formula; space group; theory; incompressibility [GPa]
Y3WB7; Cmcm; r2SCAN; 178
Ba7Mg2Mn3V2O20; R-3m; r2SCAN+U; 100
Eu3NbO6; P21/c; r2SCAN; 139
Mg6HfO8; Fm-3m; r2SCAN; 138